DFT results

Calculations on YSc4O [Cmcm] with r2SCAN meta-GGA yield a unscreened plasma energy of free electrons of 2.24 eV, a least unscreened plasma energy over polarisations of 1.86 eV, a lowest plasmon of 7.39 eV, a plasmonic quality −ε1/ε2 at 633 nm of 0.12, a sunlight absorbed by an opaque piece of 46 % and a daylight through a 10 nm film of 33 %.
With r2SCAN meta-GGA, we obtain for RhIrCu [#129] a unscreened plasma energy of free electrons of 6.75 eV, a least unscreened plasma energy over polarisations of 5.49 eV, a plasmonic quality −ε1/ε2 at 633 nm of 0.78, a sunlight absorbed by an opaque piece of 22 %, a daylight through a 10 nm film of 12 % and a width of hyperbolic range of 0.00 eV.
Calculations on V4Cr3Al [#123] with r2SCAN meta-GGA yield a unscreened plasma energy of free electrons of 3.57 eV, a least unscreened plasma energy over polarisations of 3.48 eV, a lowest plasmon of 18.20 eV, a sunlight absorbed by an opaque piece of 43 %, a daylight through a 10 nm film of 14 % and a width of hyperbolic range of 0.00 eV.
With r2SCAN meta-GGA, we obtain for LaPt3Ge2 [#194] a unscreened plasma energy of free electrons of 5.16 eV, a least unscreened plasma energy over polarisations of 3.07 eV, a lowest plasmon of 13.64 eV, a plasmonic quality −ε1/ε2 at 633 nm of 0.14, a sunlight absorbed by an opaque piece of 41 % and a daylight through a 10 nm film of 35 %.